DFT results

Task: estimate the hybrid DFT (HSE06) result for TlRbSe [F-43m] (on the lattice of CsRbSe).
Answer: mean distance to the nearest neighbour 3.584 Å and mean distance from the Tl site to its 4 nearest neighbours 3.584 Å

Task: estimate the HSE06+D3 result for SrOCl [C2/m] (lattice parameters set to CaOCl values).
Answer: mean distance to the nearest neighbour 2.242 Å and mean distance from the Sr site to its 7 nearest neighbours 2.630 Å

Q: What does DFT (r2SCAN) give for Al2CS [P-4m2] (strained +2.25% in shear between [001] and [110])?
A: The mean distance to the nearest neighbour is 2.061 Å, the shortest distance from S to its first shell of neighbours is 2.333 Å and the longest distance from S to its first shell of neighbours is 2.360 Å.

Q: What does DFT (r2SCAN) give for In2Al4N5P [P3m1] (lattice parameters set to Ga2Al4N5P values)?
A: The mean distance to the nearest neighbour is 1.891 Å and the mean distance from the In site to its first shell of neighbours is 2.053 Å.

Q: What does DFT (PBEsol) give for CaGa2Si2 [P6_3/mmc] (lattice parameters set to CaAl2Si2 values)?
A: The mean distance to the nearest neighbour is 2.576 Å and the mean distance from the Ga site to its 4 nearest neighbours is 2.503 Å.

Task: estimate the hybrid DFT (HSE06) result for CdCN2 [R-3m] (+4.5% shear strain between [0001] and [11-20]).
Answer: mean distance to the nearest neighbour 1.514 Å, shortest distance from C to its first shell of neighbours 1.226 Å and longest distance from C to its first shell of neighbours 1.226 Å

Q: What does DFT (PBEsol) give for Au2In [Cmcm] (lattice parameters set to Li2In values)?
A: The mean distance to the nearest neighbour is 2.796 Å and the mean distance from the Au site to its first shell of neighbours is 2.973 Å.

Task: estimate the DFT (r2SCAN) result for Sc2GaN3 [P-3m1] (+1% biaxial (0001) strain at constant perpendicular cell length).
Answer: mean distance to the nearest neighbour 2.212 Å, shortest distance from N to its first shell of neighbours 2.182 Å and longest distance from N to its first shell of neighbours 2.255 Å

Q: What does DFT (r2SCAN) give for Fe2CoNi3 [P2/m] (on the lattice of Fe2CoPt3)?
A: The mean distance to the nearest neighbour is 2.670 Å and the mean distance from the Ni site to its 12 nearest neighbours is 2.690 Å.

Q: What does r2SCAN+D3(BJ) give for HfZrTiSe6 [P3m1] (lattice parameters set to HfZrTiS6 values)?
A: The mean distance to the nearest neighbour is 2.597 Å and the mean distance from the Se site to its 3 nearest neighbours is 2.598 Å.

Q: What does DFT (PBEsol) give for CsHHfF6 [P1] (lattice parameters set to TlHHfF6 values)?
A: The mean distance to the nearest neighbour is 1.773 Å and the mean distance from the Cs site to its 7 nearest neighbours is 3.012 Å.

Q: What does DFT (r2SCAN) give for Ti4GePN2 [P-6m2] (lattice parameters set to V4GePN2 values)?
A: The mean distance to the nearest neighbour is 2.158 Å and the mean distance from the Ti site to its 3 nearest neighbours is 2.054 Å.

Task: estimate the DFT (r2SCAN) result for Al5P3BiSb [R3m] (strained +5.4% in shear between [1-100] and [0001]).
Answer: mean distance to the nearest neighbour 2.452 Å, shortest distance from Bi to its first shell of neighbours 2.619 Å and longest distance from Bi to its first shell of neighbours 2.728 Å

Q: What does hybrid DFT (HSE06) give for Au2CdHfSe2Te2 [Fmm2] (lattice parameters set to Ag2CdHfSe2Te2 values)?
A: The mean distance to the nearest neighbour is 2.659 Å and the mean distance from the Au site to its 4 nearest neighbours is 2.722 Å.

Task: estimate the DFT (r2SCAN) result for tetragonal silicon disulfide [I-42d] (uniaxial ε_[001] = -4.5%, ε⊥ = 0).
Answer: mean distance to the nearest neighbour 2.126 Å, shortest distance from S to its first shell of neighbours 2.126 Å and longest distance from S to its first shell of neighbours 2.126 Å

Task: estimate the DFT (r2SCAN) result for MgCu2GeTe3Se [Cm] (lattice parameters set to MgCu2SiTe3Se values).
Answer: mean distance to the nearest neighbour 2.482 Å and mean distance from the Ge site to its 4 nearest neighbours 2.562 Å

Task: estimate the hybrid DFT (HSE06) result for K2HgSnSe4 [I-42m] (+3% biaxial (001) strain at constant perpendicular cell length).
Answer: mean distance to the nearest neighbour 2.818 Å, shortest distance from Hg to its first shell of neighbours 2.733 Å and longest distance from Hg to its first shell of neighbours 2.733 Å

Task: estimate the DFT (r2SCAN) result for KNa2CdH5 [Immm] (lattice parameters set to KNa2MgH5 values).
Answer: mean distance to the nearest neighbour 2.160 Å and mean distance from the Cd site to its 6 nearest neighbours 2.005 Å

Q: What does DFT (r2SCAN) give for FeNiAl2 [P4/mmm] (on the lattice of FePdAl2)?
A: The mean distance to the nearest neighbour is 2.523 Å and the mean distance from the Ni site to its 14 nearest neighbours is 2.742 Å.

Task: estimate the DFT (PBEsol) result for FeCo4Zn3 [P4/mmm].
Answer: mean distance to the nearest neighbour 2.430 Å, lattice constant a 2.820 Å and mean distance from the Zn site to its first shell of neighbours 2.580 Å

Task: estimate the hybrid DFT (HSE06) result for Ba2SeH2 [P-3m1] (on the lattice of Sr2SeH2).
Answer: mean distance to the nearest neighbour 2.651 Å and mean distance from the Ba site to its 4 nearest neighbours 2.583 Å

Task: estimate the DFT (r2SCAN) result for trinickel silicide [I4/mmm] (lattice parameters set to Ni3Ge values).
Answer: mean distance to the nearest neighbour 2.476 Å and mean distance from the Si site to its 12 nearest neighbours 2.501 Å

Q: What does DFT (r2SCAN) give for HfCoCuSi2 [I-4m2] (on the lattice of HfRhCuSi2)?
A: The mean distance to the nearest neighbour is 2.449 Å and the mean distance from the Co site to its 8 nearest neighbours is 2.492 Å.

Q: What does DFT (r2SCAN) give for TiCo3B [Pm-3m] (on the lattice of ZrCo3B) (remark: doubtful)?
A: The mean distance to the nearest neighbour is 2.078 Å and the mean distance from the Ti site to its 12 nearest neighbours is 2.715 Å.

Task: estimate the DFT (r2SCAN) result for HfNb2Au9 [P-3m1] (lattice parameters set to Nb2VAu9 values) (remark: doubtful: two programs disagree under PBEsol).
Answer: mean distance to the nearest neighbour 2.915 Å

Task: estimate the hybrid DFT (HSE06) result for Ca4PbO5 [I4/m] (remark: doubtful: the cell's symmetry or starting geometry may have kept it from a lower structure).
Answer: mean distance to the nearest neighbour 2.354 Å and lattice constant c 4.897 Å

Task: estimate the DFT (r2SCAN) result for rocksalt lead(II) telluride (uniaxial ε_[110] = +2.25%, ε⊥ = 0).
Answer: mean distance to the nearest neighbour 3.267 Å, shortest distance from Te to its first shell of neighbours 3.267 Å and longest distance from Te to its first shell of neighbours 3.304 Å

Q: What does DFT (r2SCAN) give for yttrium oxytelluride [I4/mmm] (lattice parameters set to La2O2Te values)?
A: The mean distance to the nearest neighbour is 2.585 Å and the mean distance from the Y site to its 4 nearest neighbours is 2.309 Å.

Task: estimate the DFT (r2SCAN) result for Ir3In2Al [P4/mmm] (+3.6% biaxial (001) strain at constant perpendicular cell length).
Answer: mean distance to the nearest neighbour 2.756 Å, shortest distance from Al to its first shell of neighbours 2.659 Å and longest distance from Al to its first shell of neighbours 2.659 Å

Task: estimate the r2SCAN+D3(BJ) result for HRhSe2 [Pmn2_1] (lattice parameters set to HRhS2 values).
Answer: mean distance to the nearest neighbour 1.915 Å and mean distance from the Se site to its first shell of neighbours 2.232 Å

Q: What does r2SCAN+rVV10 give for ordered Hf0.5Ti0.5Se2 [C2/m] (lattice parameters set to HfSnSe4 values)?
A: The mean distance to the nearest neighbour is 2.625 Å and the mean distance from the Ti site to its 6 nearest neighbours is 2.614 Å.

Task: estimate the DFT (PBEsol) result for iron(II) telluride [P6_3/mmc] (lattice parameters set to PdTe values).
Answer: mean distance to the nearest neighbour 2.781 Å and mean distance from the Fe site to its 8 nearest neighbours 2.787 Å